Computed values

compound	system	theory	remark	Hf 4f7/2 core-level shift with respect to the substrate line [eV]	Hf 4f7/2 initial-state shift vs. the substrate line [eV]	ΔBE_final(Hf 4f7/2) vs. substrate peak [eV]
a-HfO<sub>2</sub> functionalized with OH at 6.7 groups/nm²	surface Hf atom (bonded to 6 O, and to Cl of the adsorbate; 1.4 Å below the adsorbate-free surface's top heavy atom) beside reacted MoOCl4 (split into Cl3MoO (on O) and Cl (on Hf)), surface concentration Γ = 0.84 nm⁻²	r2SCAN ΔSCF on r2SCAN+rVV10 geometries	its lab check passed, but had no case like this; one small patch, and a learned potential made the glass; other products may be lower; less sure for a transition metal in a compound	0.78	0.66	0.12